PaH2Cl2 (R-3m) by r²SCAN+rVV10 -> local magnetic moment on Pa 0.68 μ_B
Ba2Ni2Si (R-3m) by r²SCAN+rVV10 -> local magnetic moment on Ba 0.06 μ_B, local magnetic moment on Ni 0.08 μ_B
TiMn2Pt (P4/mmm) by r²SCAN -> local magnetic moment on Ti -1.12 μ_B, local magnetic moment on Mn 3.57 μ_B, local magnetic moment on Pt 0.14 μ_B
NbTeSe (R3m) by r²SCAN+rVV10 -> local magnetic moment on Nb 0.51 μ_B